Crystal	Space group	Case	Method	Remark	Result
otherwise clean Ge(001)-(2×1) surface	-	reaction Ga(C2H5)2* → GaC2H5* + H* + C2H4(g) (β-hydride elimination; the group's β H atom goes to a surface Ge atom that is three or more bonds from its site) at the two atoms of one dimer (Ge-Ga(C2H5)2 and Ge-H), periodic surface cell, 2.56 nm²	transition-state theory on rev-vdW-DF2//r2SCAN+rVV10	not checked against measurements; the surface rearranged as it relaxed	log10 of k in 1/s for the activated step at a temperature of 300 °C 5.5; log10 of k in 1/s for the activated step at a temperature of 400 °C 6.6; log10 of k in 1/s for the activated step at a temperature of 500 °C 7.3
gas-phase dissociation GaCl2(hfac) → GaCl(hfac) + Cl	-	hfac: hexafluoroacetylacetonato	B2GP-PLYP-D3(BJ)//ωB97X-D3(BJ)	not checked against measurements	BDE at 0 K 4.39 eV
reaction N2H4* + F* → NH2NH* + HF* on the Pt(111) surface	-	-	r2SCAN+rVV10//rev-vdW-DF2	the same calculation in rev-vdW-DF2 missed its lab check; a lower minimum lies just before the saddle; the top lies below the separated reactants or products	ΔE‡ from the separately adsorbed reactants -0.50 eV
amorphous GeSe	-	reaction Ge-Ge + H2S → Ge-SH + H-Ge of one molecule with one Ge-Ge bond, at one 2.72 Å bond picked as typical, with the attacked Ge bonded to 2 Se and 1 Ge, and the leaving Ge to 2 Se and 2 Ge at angles of 114°, 115° and 127° to the bond	r2SCAN+rVV10	a learned potential made the glass; includes a lasting rearrangement of the glass	ZPE correction to the TS energy (relative to the gas-phase molecule and the empty glass) -0.03 eV
aqueous cleavage of the Si-N bond of SiCl(OH)2-NHSiH3 (a cluster model of nitride with leftover Cl) by HO2⁻ (keeping its O-O bond)	-	3 additional explicit water molecules, 1 M etchant, associative mechanism	ωB97M-V/C-PCM//B3LYP-D4	this method missed its lab check	relative Gibbs energy of the pre-reactive complex (25 °C, separated reactants as zero) -33.8 kJ/mol; activation free energy from the separated reactants to the first transition state (Si–O bond formation) at 25 °C 8.8 kJ/mol; G(first intermediate, adduct) − G(separated reactants) at 25 °C -49.7 kJ/mol; Gibbs free energy of the second transition state (H transfer) relative to the separated reactants at 25 °C 14.9 kJ/mol; Gibbs free energy of the second intermediate (adduct) relative to the separated reactants at 25 °C -3.6 kJ/mol; ΔG(separated reactants → H-transfer TS3) at 25 °C 17.9 kJ/mol
amorphous oxide with a metal composition of In:Ga:Zn = 1:3:6	-	O atom (bonded to 1 In and 3 Zn; 2.11 Å from the defect) at an O vacancy (charge +2; the missing O was bonded to 1 In and 3 Zn; nearest metals Zn at 2.2 Å, Zn at 2.2 Å, Zn at 2.3 Å, In at 2.4 Å and Zn at 3.0 Å)	HSE06 on r2SCAN geometries	such values missed their lab check; a learned potential made the glass; includes a lasting rearrangement of the glass	C_Q(¹⁷O) 1.74 MHz
gas-phase oxidative addition Ir(hfac)(CO)2 + N2H4 → Ir(hfac)(NH2)2(CO)2	-	hfac: hexafluoroacetylacetonate	ωB97X-D3(BJ)	spin-contaminated	entropy of activation at 298 K and 1 bar (singlet pathway, from separated reactants) -164.3 J/(mol K); zero-point energy correction to the activation enthalpy from separated reactants (singlet pathway) -5.5 kJ/mol
monoclinic Ga2O3	-	defect pair of an oxygen vacancy defect and sulfur at the oxygen position (Vac_O–S_O), charge +1, spin 1/2, on the O site with 3 Ga at a mean 1.91 Å and the O site with 3 Ga at a mean 1.91 Å, about C1 symmetry, nucleus: Ga with 5 O at 1.93 to 2.09 Å and 1 S at 2.37 Å, 4.5 Å from the atom with the most spin	DD-PBE0 on HSE06 geometries	this charge is never the stable one	⁶⁹Ga quadrupole coupling constant 6.77 MHz; spin density integrated over the atom's Voronoi cell 0.017 electrons
zinc-blende SiGe	F-43m	yttrium at the silicon position (Y_Si), an ordered alloy, charge 0, spin 1/2, about Cs symmetry, nucleus: Si with 4 Ge at 2.39 to 2.42 Å and 1 Y at 3.33 Å, 2.39 Å from the atom with the most spin	HSE06 hybrid DFT	sensitive to the k-mesh	spin density integrated over the atom's Voronoi cell 0.014 electrons; l = 0 projected spin population in the atom's PAW sphere 0.001 electrons; PAW-sphere p spin population of the atom -0.002 electrons; d-projected spin magnetization within the atom's PAW sphere 0.004 electrons
bare GaN(10-10)	-	O atom (bonded to H and C, and to Ga of the surface) of intact adsorbed MeOH, coverage 1.01 per nm²	HSE06 ΔSCF on r2SCAN+rVV10 geometries	its lab check passed, but had no case like this; at best metastable, as a reacted form is lower	BE(O 1s) relative to E_vac of the surface prior to adsorption (single-line experimental calibration) 539.48 eV
Bi3SbTe6	R-3m	Ge on Te's site, an ordered alloy, on the 6c site with 3 Bi neighbours at a mean 3.07 Å, in the growth that favours it most, with chemical potentials relative to the elements of 0 eV for Ge and -0.22 eV for Te	r2SCAN+rVV10 with HSE06 band edges	not checked against measurements	formation energy in the +4 charge state with the Fermi level at the valence band maximum 1.22 eV; formation energy in the +3 charge state with the Fermi level at the valence band maximum 1.71 eV; formation energy in the +2 charge state with the Fermi level at the valence band maximum 1.65 eV; formation energy in the +1 charge state with the Fermi level at the valence band maximum 2.12 eV; formation energy in the 0 charge state with the Fermi level at the valence band maximum 1.92 eV; formation energy in the -2 charge state with the Fermi level at the valence band maximum 2.18 eV
bare tetragonal SrTiO3(001), TiO2-ended	-	ordered monolayer of the sulfonic acid C6H6O3S (R-SO3H → RSO3* + H*, R = phenyl, H* on a surface anion), 4.95 molecules per nm², 3 per cell	rev-vdW-DF2	this kind of calculation missed its lab check	monolayer thickness d between the uppermost atoms of the uncoated substrate and of the molecules, neglecting H 7.1 Å
monoclinic HfO2	P21/c	defect pair of copper at an interstitial site and scandium at the hafnium position (Cu_i–Sc_Hf), spin state with total moment 0 μB for defect charge +2 and 1 μB for defect charge +1	r2SCAN meta-GGA	the host also self-traps holes; such barriers missed their lab check, and real ones can be far lower	classical barrier for hole capture at charge state +1 (configuration-coordinate diagram) 0.02 eV; hole capture barrier from Marcus theory (initial charge state +1) 0.03 eV
P-4m2 phase of InAlP2 in which carbon substitutes for 12.5% of the aluminum atoms (1.4×10²¹ dopants per cm³)	-	ordered-alloy crystal, periodically repeated neutral dopant, fixed undoped r2SCAN cell, mirror-only (m) site, no spin–orbit coupling	TASK on r2SCAN geometries	not checked against measurements; another form is close in energy, and other methods may prefer it	doping-induced conduction band edge shift (aligned at the host cores) 0.185 eV; Bloch character retained by the conduction band edge 67 %; C contribution to the conduction band minimum 0.7 %; CBM exchange splitting ΔEex (minority − majority) 0.037 eV
bixbyite Dy2O3	-	beryllium at the dysprosium position (Be_Dy), 8a site, CN = 6 (O), d_avg = 2.28 Å	r2SCAN meta-GGA	this charge state isn't settled	beryllium Bader net charge at a total defect charge of +3 1.76 e; beryllium Bader net charge at a total defect charge of +2 1.76 e; beryllium Bader net charge at a total defect charge of -1 1.75 e
reaction Si3H8* → SiH3SiH2* + SiH3* on Si-terminated NbSi2(10-12) precovered with 7.8 CH3 per nm²	-	cell cross-section 1.53 nm^2	rev-vdW-DF2	the saddle has no imaginary mode on a rigid slab; the surface itself rearranges; the layer rearranges into a higher form than its reference, and a lower one may exist; may include a further rebuilding of the surface; further bonds break past the saddle	Si–Si separation in the transition state of the bond undergoing scission 2.85 Å; Q_ads^TS (Bader, net) -0.55 e; ZPE(TS) − ZPE(reactant state) -0.03 eV
decomposition of CH3CH(CH3)OH* to CH3CH(CH2)OH* + H* on the (110) surface of molybdenum precovered with ethylbenzene at 1.7 molecules per square nanometer	-	1.75 nm² cell, PhEt: ethylbenzene	RPBE//rev-vdW-DF2	the search may have missed a lower arrangement of the layer; any barrier to entering the layer is left out	apparent activation energy relative to the gas-phase reactant 1.14 eV
C1 Si1	F-43m	Mg_Si at the Si core of the 30° Shockley partial dislocation, Burgers vector 1/6⟨112⟩, line along ⟨110⟩, glide plane (111), core structure: glide set, with its core atoms paired along the line, one defect per 12.3 Å of line	dielectric-dependent r2SCAN hybrid on r2SCAN geometries	the same calculation in r2SCAN missed its lab check in Si	segregation energy from the bulk (charge state -1) to the dislocation core (charge state 0), Fermi level at mid-gap, sign chosen so that positive means attraction 2.51 eV
SiH3CH3 on the Si-terminated tetragonal MoSi2(112) surface at an initial Cl coverage of 8.1 atoms/nm²	-	cell cross-section 1.24 nm^2	rev-vdW-DF2	the surface itself rearranges; the layer has a lower arrangement that the search missed; may include a further rebuilding of the surface	C-H bond length of the adsorbed species 1.10 Å; C-Si bond length of the adsorbed species 1.88 Å; longest Si-H bond length in the adsorbate 1.50 Å
Si	Fd-3m	substitutional Re on the Si site at the 30° Shockley partial dislocation, Burgers vector 1/6⟨112⟩, line along ⟨110⟩, glide plane (111), core structure: glide set, with its core atoms paired along the line, one defect per 15.4 Å of line	dielectric-dependent r2SCAN hybrid on r2SCAN geometries	the same calculation in r2SCAN missed its lab check	binding energy to the dislocation in charge state -1 (positive = attractive) 0.35 eV
N2H4(ads) → NH2NH(ads) + H(ads) on Rh(111) with 1.3 nm⁻² of preadsorbed hexafluoroacetylacetonate	-	1.57 nm² cell, hfac: hexafluoroacetylacetonate	rev-vdW-DF2	-	length of the breaking N-H bond in the transition state 1.64 Å; imaginary frequency of the transition state (magnitude, rigid slab) 761 cm^-1; Q_ads^TS (Bader, net) 0.09 e; ZPE(TS) − ZPE(reactant state) -0.24 eV
nickel impurity at the CSL Σ9 (114)[1-10] symmetric tilt boundary in fcc copper	-	one impurity atom per 1.08 nm²	GGA-PBEsol	only its sign in r2SCAN was checked against measurements	Rice-Wang change in cleavage work per impurity atom (negative when embrittling), impurity at its minimum-energy site on either cleaved surface 0.07 eV
an N vacancy with added Cl near the interface of Si3N4 on the polar faces of Al0.25Ga0.75N	-	1.2 Å into the amorphous Si3N4 from interface 1, the metal face, (0001), of Al0.25Ga0.75N against Si3N4	r2SCAN meta-GGA	one site in one model; not checked against measurements	passivation energy referenced to molecular Cl2 (negative = exothermic, EF at mid-gap of Al0.25Ga0.75N) -1.52 eV; passivation reaction energy (negative if exothermic) from HCl, releasing 1/2 H2, Fermi level at mid-gap of Al0.25Ga0.75N -0.55 eV
amorphous oxide with a metal composition of In:Ga:Zn = 1:1:4	-	Zn atom (bonded to 5 O at 1.96 to 2.27 Å), quenched sample no. 5, free of defects	LAK on r2SCAN geometries	such values missed their lab check; a learned potential made the glass	⁶⁷Zn quadrupolar coupling constant C_Q -17.2 MHz